First-principles data

1. Rh3Cu2Pd (P-62m): PET-OMat-S (machine-learned potential) bulk modulus B 188 GPa